We ran r²SCAN+rVV10 on the reaction O-H* + RuCp2 → O-Ru(C5H5)* + CpH (RuCp2 = bis(cyclopentadienyl)ruthenium) at a full inhibitor layer of bis(dimethylamino)dimethylsilane (bound by SiMe2(NMe2)2 + H* → SiC4H12N* + C2H7N; 2.1 per nm²), less one molecule per cell, on amorphous SiO2 with 4.1 OH/nm² (1.45 nm² cell) (remark: one patch of a glass that a learned potential made; the reference layer relaxed to a lower form; the slab has a lower form) and found that its d_TS(H–C), reacting atoms is 1.37 Å, its d_TS(Ru–O), reacting atoms is 2.27 Å, its d_TS(O–H), reacting atoms is 1.22 Å, its shortest reacting Ru–C distance at the TS (of 5) is 2.27 Å and its longest reacting Ru–C distance at the TS (of 5) is 2.98 Å.